First-principles data

When interstitial H atom at the (011) twin interface of TiSi₂ (C54) (most stable interstitial site, one solute atom per 1.13 nm², with a the shortest axis and c the longest) is calculated with r²SCAN (remark: not checked against measurements), the energy change on segregation from an interstitial site in bulk TiSi₂ (negative if energetically favourable) is -0.45 eV.